Simulation summary

When Zr replacing Bi (site 2 of 2) in monoclinic SrBi2O4 (C2/m) (site fraction 1/8) is calculated with rVV10, the total spin moment ms of the cell is 1 μB. We ran r2SCAN+D3(BJ)-ATM on hexagonal ScHf3Zr2 (P-62m) and found that its D(E) averaged from about 0.4 eV below to about 0.4 eV above EF is 0.780 states/eV per atom. Experiment gives bulk Ti (hexagonal) a band gap of 0 eV (a metal, no gap). When the rhombohedral Ti(11-20) surface (R-3m) (5.8 Å thin film) is calculated with r2SCAN, the computed bandgap is 0.00 eV. We ran r2SCAN+D3(BJ) on S substituting for Se (site 2 of 4) in TaPt3Se8 (P-3m1) (1 in 24) and found that its a is 3.655 Å, its c lattice constant is 22.63 Å, its average bond length at the dopant site (3 nearest neighbors) is 2.405 Å and its change in cell volume per atom is -0.421 %. We ran r2SCAN0 on monoclinic Zn3CdHgSeTe4 (Pm) (remark: doubtful: it includes the strain energy of another functional's geometry) and found that its E_mix (ref. Cd4HgSeTe4 and Zn4HgSeTe4, both R3m) is 13.40 meV per atom. Experiment gives CdTe (hexagonal, P63mc) an optical gap of 1.41 eV (SILAR-grown polycrystalline film, 272 nm thick, grain size about 22 nm). We ran HSE06 on S replacing Te in wurtzite CdTe (P6_3mc) (site fraction 1/18) and found that its computed largest Eg near the Fermi energy is 1.496 eV and its computed ε(lowest unoccupied) − ε(highest occupied) is 1.496 eV. When tetragonal Ba4Ti4P7N (I-42m) is calculated with HSE06, the D(E) averaged from about 0.4 eV below to about 0.4 eV above EF is 0.083 states/eV per atom. We ran HSE06 on the (10-10) face of calcium-intercalated graphite (CaC6) (3.7 Å thin film) (remark: doubtful: it includes the strain energy of another functional's geometry) and found that its surface formation energy is 2.18 J/m2. We ran LDA on the (111) surface of Y6Al2N (Fm-3m) (21.9 Å film) and found that its computed bandgap is 0.00 eV. We ran BEEF-vdW on In replacing Ge (site 1 of 3) in orthorhombic Ca2Pt3AuGe4 (C222) (site fraction 1/12) (remark: doubtful: it includes the strain energy of another functional's geometry) and found that its substitution energy E_sub is 0.14 eV. We ran r2SCAN on tetragonal In5P4Sb (I-4) and found that its formation energy from the elements is -0.33 eV atom⁻¹. We ran PBEsol on orthorhombic Ba2CaS3 (Immm) and found that its atomic volume is 28.9 Å3/atom. When Br replacing S in rhombohedral AuGaS2 (R-3m) (x_Br = 12.5%) is calculated with PBEsol, the computed ε(lowest unoccupied) − ε(highest occupied) is 0.000 eV. When a (001) film of Hf2Sn (about 14 Å thick, with Zr for the outermost Hf) is calculated with PBEsol, the average nearest-neighbour interatomic distance is 2.997 Å, the thickness t measured between outermost atomic centres is 12.55 Å and the distance from a substituent to the closest unsubstituted atom of the slab is 2.986 Å. When Cu substituting for Sn in cubic BaSnO3 (Pm-3m) (1 in 7) is calculated with r2SCAN, the substitution energy E_sub is 6.01 eV. We ran HSE12s on the (010) surface of Mg4La2IrRh (Amm2) (6.2 Å film) (remark: doubtful: it includes the strain energy of another functional's geometry) and found that its surface formation energy is 0.96 J/m2.